crystal, symmetry, method, polycrystalline transverse sound velocity [km s⁻¹], Debye temperature from elastic constants [K]
orthorhombic KRb3Ni2O4, "Amm2, orthorhombic", SevenNet-0+D3(BJ) (machine-learned potential), 1.832, 218.3
Cs3V2CrF12, Amm2, PET-OMat-S (machine-learned potential), 2.007, 249.9